[DFT (PBEsol)] Au3In3Sn in R-3, rhombohedral: lowest optical phonon at the zone centre (negative if imaginary) = 23.41 cm⁻¹
[DFT (PBEsol)] K2NaIrH6 in Fm-3m, cubic: lowest optical phonon at the zone centre (negative if imaginary) = 123.3 cm⁻¹
[DFT (PBEsol)] SrMnRhGe2 in I-4m2, tetragonal: lowest optical phonon at the zone centre (negative if imaginary) = 117.5 cm⁻¹
[DFT (PBEsol)] La2AgCu in P4/mmm, tetragonal: lowest optical phonon at the zone centre (negative if imaginary) = 68.83 cm⁻¹